First-principles data

We ran DFT-r2SCAN on HfLa2P4Zr (space group P2/m) and found that its N(EF) with SOC is 0.38 per eV per atom and its binding energy per atom relative to free atoms (SOC included) is 5.74 eV/atom. When Ca2CuF8Sr (space group P-1) is calculated with DFT-r2SCAN, the bulk modulus K is 60 GPa. When La8AuGa2 (space group C2/m) is calculated with DFT-r2SCAN, the formation enthalpy is -0.4 eV/atom. When Au5La2Si3 (space group Ibam) is calculated with DFT-r2SCAN, the reflectance at 450 nm is 43 %, the reflectance at 550 nm is 50 %, the reflectance at 633 nm is 50 % and the reflectance at 650 nm is 50 %.